Simulation summary

Formula	Symmetry	System	Theory	Remark	Result
Si(111) surface with all other surface sites capped by H	-	reaction SiHCl3(g) → SiHCl2* + Cl* (dissociative adsorption) at two neighbouring top atoms (bare Si and bare Si), in-plane supercell area 1.15 nm²	r2SCAN+rVV10	not checked against measurements	E_ads of the unreacted molecule (negative = bound) -0.33 eV; E(product) − E(separated reactants) -2.53 eV
aqueous [Co(C2O4)2(H2O)2]²⁻	-	octahedral, quartet, ligand bound by 4 carboxyl O; ligand, in any protonation state: oxalate	B3LYP-D4/C-PCM with 12 explicit outer waters	-	mean Co–O_carboxyl distance 2.106 Å; ⟨r(Co–OH2)⟩ 2.133 Å; nHB donated to outer-shell waters 4; count of accepted hydrogen bonds from outer-sphere water 10
Pca2₁ Hf0.5Zr0.5O2 with 6.25% Sr on cation sites, compensated by vacancies on 3.12% of O sites	-	(111) layer strained biaxially by 0%, random alloy modelled by a single Hf15Zr15Sr2O62 SQS, no domain walls, long axis as 1 and polarization direction as 3, fluorite taken as the nonpolar reference	LDA	not checked against measurements	stiffness coefficient C44 85 GPa; stiffness coefficient C55 80 GPa; stiffness coefficient C66 108 GPa
a-TiO2 with an OH site density of 4.1 sites/nm²	-	reaction O-H* + MoF6 → O-MoF5* + HF (with that O pulled off the surface in the product's settled form), lateral cell area 1.46 nm², under 10 Pa of gas	transition-state theory on optB88-vdW//r2SCAN+rVV10	not checked against measurements; one patch of a glass that a learned potential made; with estimated vibrations	kB T² d ln k_des/dT for the gaseous product at 250 °C 0.30 eV; log10 k in s⁻¹ for the product desorption step at 250 °C 12.7
Al–H bond scission in AlH* to give Al* and H* on Al-terminated Al3Ti(110)	-	-	r2SCAN+rVV10//rev-vdW-DF2	the same calculation in rev-vdW-DF2 missed its lab check	reaction barrier measured from the adsorbed reactant 0.77 eV
amorphous indium gallium zinc oxide with an atomic ratio of In:Ga:Zn = 1:2:1	-	In atom (bonded to 5 O; 3.00 Å from the defect) at an O vacancy (charge +2; the missing O was bonded to 2 In and 1 Ga; nearest metals In at 2.4 Å, Ga at 2.6 Å, Ga at 2.8 Å, In at 3.0 Å and Ga at 3.2 Å)	LAK on r2SCAN geometries	such values missed their lab check, which had only other elements; a learned potential made the glass	C_Q (e²qQ/h) of ¹¹⁵In -294 MHz
gas-phase reaction AsMe3 + H2O → AsMe2(OH) + CH4	-	-	r2SCAN-D4//PBE0-D3(BJ)	not checked against measurements	heat of reaction at 298 K (ΔH, negative if exothermic) -31.3 kJ mol⁻¹
gaseous tetramethoxotitanium (Ti(OMe)4)	-	C atom (bonded to 3 H and O; one of 4 alike), gas phase, single molecule	HSE06 ΔSCF on r2SCAN+rVV10 geometries	-	C 1s core ionization energy (vacuum-level reference, calibrated using one measured peak) 291.99 eV; C 1s chemical shift referenced to the carbon atom bonded to 4 H in the free CH4 molecule 1.15 eV
Ge–H bond-breaking reaction of SiGe with HF in aqueous media (cluster model: Ge(SiH3)3–H)	-	reactants plus 3 explicit H2O, etchant conc. 1 M, direct non-adduct route	PBE0-D3(BJ)/SMD//B3LYP-D4	this method missed its lab check; ωB97M-V's barriers for Ge and SiGe are far above those from measured etch rates	ΔG‡ at 25 °C (maximum rise in G from the reactants or any prior minimum) 146.0 kJ mol⁻¹; log10(k_Eyring/s⁻¹) per bond at 25 °C with 1 mol/L etchant -12.8
clean C54-TiSi2(001)	-	reaction HfCl4 → HfCl3* + Cl* at a full inhibitor layer of acetic acid (bound by AcOH → C2H3O2* + H*; 3.2 per nm²), lateral cell area 1.57 nm², under 10 Pa of gas	transition-state theory on optB88-vdW//r2SCAN+rVV10	not checked against measurements; from a constrained structure, not a true saddle; the slab has a lower form; with estimated vibrations	Arrhenius activation energy at 250 °C, relative to the adsorbed state 0.55 eV; log10 of the rate constant from the adsorbed state in s⁻¹ at 250 °C 7.8; log10(k_−1/s⁻¹) for the reverse step at 250 °C 10.0; log10(forward TOF / s⁻¹) at 250 °C, without the back reaction 4.1
TiN	Fm-3m	biaxial tension, εxx = εyy, σzz = 0, z ⊥ (110)	r²SCAN	run without spin, though a magnetic state lies lower at the highest stress	lowest normal-mode frequency of a small supercell at biaxial strain ε = 8% (centre-of-mass translations omitted, negative for an unstable mode) -0.73 THz
electron-induced fragmentation of gas-phase CuS into S⁺, a neutral copper atom and 2 outgoing electrons	-	-	B2GP-PLYP-D3(BJ)//ωB97X-D3(BJ)	not checked against measurements	reaction threshold energy from thermochemistry at 0 K 13.08 eV